First-principles data

Sr2HfZrO6 [I4/m, no. 87] by PBE => formation energy -3.3 eV per atom
MnFeRh2 [Fm-3m] by PBEsol (remark: doubtful) => formation energy 0.0 eV per atom
Li6MnCl8 [Fm-3m] by PBE => formation energy -1.7 eV per atom
HfZrTi2Nb2N6 [C2, no. 5] by LDA (remark: doubtful: it includes the strain energy of another functional's geometry) => formation energy -1.9 eV per atom
Sb4S3Te3 [C2/m] by PET-MAD-S 1.6+D3(BJ) (machine-learned potential) => formation energy -0.2 eV per atom
In2Ga2MgCdO8 [Cm, no. 8] by LDA => formation energy -2.1 eV per atom
MoCr3B4 [Amm2, no. 38] by MACE-MPA-0 (machine-learned potential) => formation energy -0.5 eV per atom
Ga2Al2As3P [Pm, no. 6] by r2SCAN+D3(BJ) (remark: doubtful: it includes the strain energy of another functional's geometry) => formation energy -0.5 eV per atom
Sn4S2TeSe, two-dimensional structure by SevenNet-l3i5 (machine-learned potential) => formation energy -0.3 eV per atom
zinc metastannate [C2/m, no. 12] by r2SCAN (remark: doubtful: it includes the strain energy of another functional's geometry) => formation energy -1.7 eV per atom
Ni2Cu3 [C2/m, no. 12] by LDA (remark: doubtful: it includes the strain energy of another functional's geometry) => formation energy 0.0 eV per atom
Na2PtH6 [Fm-3m, no. 225] by SevenNet-l3i5 (machine-learned potential) => formation energy -0.3 eV per atom